r2SCAN+rVV10 run on MoS2 (4 ML, layer sequence AbA BcB CbC AcA), stacking notation starts at the bottom, capitals mark anions finished: spacing between the facing atomic planes of layers 1 and 2 (from the bottom) = 3.099 Å, spacing between the facing atomic planes of layers 2 and 3 (from the bottom) = 3.110 Å, spacing between the facing atomic planes of layers 3 and 4 (from the bottom) = 3.099 Å